Simulation summary

Formula  Space group  Case  Method  Remark  Result
CsCl-type LaIn  Pm-3m  r2SCAN structure  r2SCAN + Boltzmann transport with a constant mean free path  this method missed its lab check; the lattice has imaginary phonons at 295 K in one or more functionals; the mean Hall coefficient's sign depends on the scattering that is assumed  normal Hall coefficient at 295 K (low field, negative for n-type conduction) 4.33 ×10⁻¹⁰ m³/C
monoclinic Zr7As4  No. 12  r2SCAN-relaxed structure, b < c < a  LAK + Boltzmann transport with a constant mean free path  the same calculation in r2SCAN missed its lab check; a component's sign depends on the scattering that is assumed; so anisotropic that a polycrystal's value can lie far from the mean  directional mean of the ordinary Hall coefficient for ωcτ ≪ 1 at 295 K (RH < 0 for electrons) 1.86 ×10⁻¹⁰ m³/C
beta-MoNi4  -  r2SCAN-optimized geometry  HSE06 + Boltzmann transport with a constant relaxation time  the same calculation in r2SCAN missed its lab check on Hall coefficients for a constant mean free path  ordinary Hall coefficient R0 at 295 K in a weak field parallel to a (negative for electron-like carriers) 2.25 ×10⁻¹⁰ m³/C; ordinary Hall coefficient R0 in the low-field limit (T = 295 K, H ∥ c, negative for electrons) 0.778 ×10⁻¹⁰ m³/C; directional mean of the ordinary Hall coefficient for ωcτ ≪ 1 at 295 K (RH < 0 for electrons) 1.76 ×10⁻¹⁰ m³/C
hexagonal TiPdGe  No. 189  r2SCAN-optimized geometry  LAK + Boltzmann transport with a constant relaxation time  the same calculation in r2SCAN missed its lab check on Hall coefficients for a constant mean free path; the mean Hall coefficient's sign depends on the scattering that is assumed  ordinary Hall coefficient R0 at 295 K in a weak field parallel to a (negative for electron-like carriers) 21.1 ×10⁻¹⁰ m³/C; ordinary Hall coefficient R0 in the low-field limit (T = 295 K, H ∥ c, negative for electrons) 17.7 ×10⁻¹⁰ m³/C; directional mean of the ordinary Hall coefficient for ωcτ ≪ 1 at 295 K (RH < 0 for electrons) 20.0 ×10⁻¹⁰ m³/C
CaPdSn  Pnma  r2SCAN structure, axes b < a < c  r2SCAN with spin–orbit coupling + Boltzmann transport with a constant relaxation time  the same calculation in r2SCAN missed its lab check on Hall coefficients for a constant mean free path  ordinary Hall coefficient R0 at 295 K in a weak field parallel to a (negative for electron-like carriers) 2.96 ×10⁻¹⁰ m³/C; ordinary Hall coefficient R0 at 295 K in a weak field parallel to b (negative for electron-like carriers) -2.48 ×10⁻¹⁰ m³/C; ordinary Hall coefficient R0 in the low-field limit (T = 295 K, H ∥ c, negative for electrons) -1.83 ×10⁻¹⁰ m³/C; directional mean of the ordinary Hall coefficient for ωcτ ≪ 1 at 295 K (RH < 0 for electrons) -0.450 ×10⁻¹⁰ m³/C
SrAu2Sn2  P4/nmm  r2SCAN structure  r2SCAN with spin–orbit coupling + Boltzmann transport with a constant mean free path  the same calculation in r2SCAN missed its lab check  ordinary Hall coefficient R0 at 295 K in a weak field parallel to a (negative for electron-like carriers) 4.63 ×10⁻¹⁰ m³/C; ordinary Hall coefficient R0 in the low-field limit (T = 295 K, H ∥ c, negative for electrons) -1.99 ×10⁻¹⁰ m³/C; directional mean of the ordinary Hall coefficient for ωcτ ≪ 1 at 295 K (RH < 0 for electrons) 2.42 ×10⁻¹⁰ m³/C
Li3In2  R-3m  r2SCAN structure  HSE06 + Boltzmann transport with a constant mean free path  the same calculation in r2SCAN missed its lab check  ordinary Hall coefficient R0 at 295 K in a weak field parallel to a (negative for electron-like carriers) 2.59 ×10⁻¹⁰ m³/C; ordinary Hall coefficient R0 in the low-field limit (T = 295 K, H ∥ c, negative for electrons) 5.65 ×10⁻¹⁰ m³/C; directional mean of the ordinary Hall coefficient for ωcτ ≪ 1 at 295 K (RH < 0 for electrons) 3.61 ×10⁻¹⁰ m³/C
A15 Nb3Os  No. 223  r2SCAN-optimized geometry  r2SCAN with spin–orbit coupling + Boltzmann transport with a constant relaxation time  the same calculation in r2SCAN missed its lab check on Hall coefficients for a constant mean free path  normal Hall coefficient at 295 K (low field, negative for n-type conduction) 0.436 ×10⁻¹⁰ m³/C
La5Pb3As  P63/mcm  r2SCAN structure  r2SCAN + Boltzmann transport with a constant relaxation time  this method missed its lab check on Hall coefficients for a constant mean free path; its Fermi surface is small, so slight doping could change this greatly; the mean Hall coefficient's sign depends on the scattering that is assumed  ordinary Hall coefficient R0 at 295 K in a weak field parallel to a (negative for electron-like carriers) 269 ×10⁻¹⁰ m³/C; ordinary Hall coefficient R0 in the low-field limit (T = 295 K, H ∥ c, negative for electrons) -202 ×10⁻¹⁰ m³/C; directional mean of the ordinary Hall coefficient for ωcτ ≪ 1 at 295 K (RH < 0 for electrons) 112 ×10⁻¹⁰ m³/C
Zr2SnC MAX phase  P63/mmc  r2SCAN structure  PBEsol + Boltzmann transport with a constant relaxation time  the same calculation in r2SCAN missed its lab check on Hall coefficients for a constant mean free path; a component's sign depends on the scattering that is assumed  ordinary Hall coefficient R0 at 295 K in a weak field parallel to a (negative for electron-like carriers) -4.36 ×10⁻¹⁰ m³/C; ordinary Hall coefficient R0 in the low-field limit (T = 295 K, H ∥ c, negative for electrons) -1.26 ×10⁻¹⁰ m³/C; directional mean of the ordinary Hall coefficient for ωcτ ≪ 1 at 295 K (RH < 0 for electrons) -3.33 ×10⁻¹⁰ m³/C
hexagonal HfCuGa  No. 194  r2SCAN-optimized geometry  PBEsol + Boltzmann transport with a constant relaxation time  the same calculation in r2SCAN missed its lab check on Hall coefficients for a constant mean free path; the lattice has imaginary phonons at 295 K in one or more functionals  ordinary Hall coefficient R0 at 295 K in a weak field parallel to a (negative for electron-like carriers) 0.211 ×10⁻¹⁰ m³/C; ordinary Hall coefficient R0 in the low-field limit (T = 295 K, H ∥ c, negative for electrons) 5.25 ×10⁻¹⁰ m³/C; directional mean of the ordinary Hall coefficient for ωcτ ≪ 1 at 295 K (RH < 0 for electrons) 1.89 ×10⁻¹⁰ m³/C
hexagonal Zr5Sn3C  No. 193  r2SCAN-optimized geometry  HSE06 + Boltzmann transport with a constant mean free path  the same calculation in r2SCAN missed its lab check; so anisotropic that a polycrystal's value can lie far from the mean  ordinary Hall coefficient R0 at 295 K in a weak field parallel to a (negative for electron-like carriers) -1.83 ×10⁻¹⁰ m³/C; ordinary Hall coefficient R0 in the low-field limit (T = 295 K, H ∥ c, negative for electrons) -8.39 ×10⁻¹⁰ m³/C; directional mean of the ordinary Hall coefficient for ωcτ ≪ 1 at 295 K (RH < 0 for electrons) -4.01 ×10⁻¹⁰ m³/C
cubic K  No. 229  r2SCAN-optimized geometry  LAK + Boltzmann transport with a constant relaxation time  the same calculation in r2SCAN missed its lab check on Hall coefficients for a constant mean free path  normal Hall coefficient at 295 K (low field, negative for n-type conduction) -4.78 ×10⁻¹⁰ m³/C
CsCl-type LiAg  No. 221  r2SCAN-optimized geometry  r2SCAN with spin–orbit coupling + Boltzmann transport with a constant relaxation time  the same calculation in r2SCAN missed its lab check on Hall coefficients for a constant mean free path  normal Hall coefficient at 295 K (low field, negative for n-type conduction) -0.719 ×10⁻¹⁰ m³/C
orthorhombic Lu2Ir3Si5  No. 72  after r2SCAN structural relaxation, unit cell with c < a < b  LAK + Boltzmann transport with a constant mean free path  the same calculation in r2SCAN missed its lab check  ordinary Hall coefficient R0 at 295 K in a weak field parallel to a (negative for electron-like carriers) 8.17 ×10⁻¹⁰ m³/C; ordinary Hall coefficient R0 at 295 K in a weak field parallel to b (negative for electron-like carriers) -0.603 ×10⁻¹⁰ m³/C; ordinary Hall coefficient R0 in the low-field limit (T = 295 K, H ∥ c, negative for electrons) 4.10 ×10⁻¹⁰ m³/C; directional mean of the ordinary Hall coefficient for ωcτ ≪ 1 at 295 K (RH < 0 for electrons) 3.89 ×10⁻¹⁰ m³/C
orthorhombic Ba3Al2Sn2  No. 71  r2SCAN-relaxed structure, a < b < c  PBEsol + Boltzmann transport with a constant mean free path  the same calculation in r2SCAN missed its lab check; the mean Hall coefficient's sign depends on the scattering that is assumed; so anisotropic that a polycrystal's value can lie far from the mean  ordinary Hall coefficient R0 at 295 K in a weak field parallel to a (negative for electron-like carriers) 13.1 ×10⁻¹⁰ m³/C; ordinary Hall coefficient R0 at 295 K in a weak field parallel to b (negative for electron-like carriers) -16.9 ×10⁻¹⁰ m³/C; ordinary Hall coefficient R0 in the low-field limit (T = 295 K, H ∥ c, negative for electrons) -0.977 ×10⁻¹⁰ m³/C; directional mean of the ordinary Hall coefficient for ωcτ ≪ 1 at 295 K (RH < 0 for electrons) -1.60 ×10⁻¹⁰ m³/C
MoSi2-type Au2Al  I4/mmm  r2SCAN structure  HSE06 + Boltzmann transport with a constant relaxation time  the same calculation in r2SCAN missed its lab check on Hall coefficients for a constant mean free path; the lattice has imaginary phonons at 295 K in one or more functionals  ordinary Hall coefficient R0 at 295 K in a weak field parallel to a (negative for electron-like carriers) 0.488 ×10⁻¹⁰ m³/C; ordinary Hall coefficient R0 in the low-field limit (T = 295 K, H ∥ c, negative for electrons) 0.416 ×10⁻¹⁰ m³/C; directional mean of the ordinary Hall coefficient for ωcτ ≪ 1 at 295 K (RH < 0 for electrons) 0.464 ×10⁻¹⁰ m³/C
cubic Au2TiAl  No. 225  -  RPBE + Boltzmann transport with electron-phonon scattering  the same calculation in r2SCAN missed its lab check on Hall coefficients for a constant mean free path; the lattice has imaginary phonons at 295 K in one or more functionals  normal Hall coefficient at 295 K (low field, negative for n-type conduction) -4.25 ×10⁻¹⁰ m³/C; phonon-limited Hall mobility μH at 295 K 8.3 cm²/Vs
orthorhombic La3Sn7  No. 65  at the r2SCAN equilibrium geometry, lattice constants ordered a < c < b  HSE06 + Boltzmann transport with a constant relaxation time  the same calculation in r2SCAN missed its lab check on Hall coefficients for a constant mean free path  ordinary Hall coefficient R0 at 295 K in a weak field parallel to a (negative for electron-like carriers) 2.30 ×10⁻¹⁰ m³/C; ordinary Hall coefficient R0 at 295 K in a weak field parallel to b (negative for electron-like carriers) -5.39 ×10⁻¹⁰ m³/C; ordinary Hall coefficient R0 in the low-field limit (T = 295 K, H ∥ c, negative for electrons) 11.0 ×10⁻¹⁰ m³/C; directional mean of the ordinary Hall coefficient for ωcτ ≪ 1 at 295 K (RH < 0 for electrons) 2.63 ×10⁻¹⁰ m³/C
orthorhombic ZrCuGe  No. 62  at the r2SCAN equilibrium geometry, lattice constants ordered b < a < c  LAK + Boltzmann transport with a constant relaxation time  the same calculation in r2SCAN missed its lab check on Hall coefficients for a constant mean free path  ordinary Hall coefficient R0 at 295 K in a weak field parallel to a (negative for electron-like carriers) 4.73 ×10⁻¹⁰ m³/C; ordinary Hall coefficient R0 at 295 K in a weak field parallel to b (negative for electron-like carriers) 3.66 ×10⁻¹⁰ m³/C; ordinary Hall coefficient R0 in the low-field limit (T = 295 K, H ∥ c, negative for electrons) 2.85 ×10⁻¹⁰ m³/C; directional mean of the ordinary Hall coefficient for ωcτ ≪ 1 at 295 K (RH < 0 for electrons) 3.75 ×10⁻¹⁰ m³/C
hexagonal YNi3Ga2  No. 191  r2SCAN-optimized geometry  PBEsol + Boltzmann transport with a constant relaxation time  the same calculation in r2SCAN missed its lab check on Hall coefficients for a constant mean free path; the mean Hall coefficient's sign depends on the scattering that is assumed; so anisotropic that a polycrystal's value can lie far from the mean  ordinary Hall coefficient R0 at 295 K in a weak field parallel to a (negative for electron-like carriers) -0.109 ×10⁻¹⁰ m³/C; ordinary Hall coefficient R0 in the low-field limit (T = 295 K, H ∥ c, negative for electrons) 2.12 ×10⁻¹⁰ m³/C; directional mean of the ordinary Hall coefficient for ωcτ ≪ 1 at 295 K (RH < 0 for electrons) 0.635 ×10⁻¹⁰ m³/C
trigonal Mg3Au  No. 165  r2SCAN-optimized geometry  HSE06 + Boltzmann transport with a constant mean free path  the same calculation in r2SCAN missed its lab check; a component's sign depends on the scattering that is assumed  ordinary Hall coefficient R0 at 295 K in a weak field parallel to a (negative for electron-like carriers) 2.49 ×10⁻¹⁰ m³/C; ordinary Hall coefficient R0 in the low-field limit (T = 295 K, H ∥ c, negative for electrons) -0.776 ×10⁻¹⁰ m³/C; directional mean of the ordinary Hall coefficient for ωcτ ≪ 1 at 295 K (RH < 0 for electrons) 1.40 ×10⁻¹⁰ m³/C
NbRhP  Pnma  r2SCAN structure, axes b < a < c  HSE06 + Boltzmann transport with a constant relaxation time  the same calculation in r2SCAN missed its lab check on Hall coefficients for a constant mean free path; a component's sign depends on the scattering that is assumed  ordinary Hall coefficient R0 at 295 K in a weak field parallel to a (negative for electron-like carriers) 0.343 ×10⁻¹⁰ m³/C; ordinary Hall coefficient R0 at 295 K in a weak field parallel to b (negative for electron-like carriers) -3.12 ×10⁻¹⁰ m³/C; ordinary Hall coefficient R0 in the low-field limit (T = 295 K, H ∥ c, negative for electrons) 0.225 ×10⁻¹⁰ m³/C; directional mean of the ordinary Hall coefficient for ωcτ ≪ 1 at 295 K (RH < 0 for electrons) -0.849 ×10⁻¹⁰ m³/C
CsCl-type ScRu  -  r2SCAN-optimized geometry  r2SCAN with spin–orbit coupling + Boltzmann transport with a constant mean free path  the same calculation in r2SCAN missed its lab check  normal Hall coefficient at 295 K (low field, negative for n-type conduction) 0.895 ×10⁻¹⁰ m³/C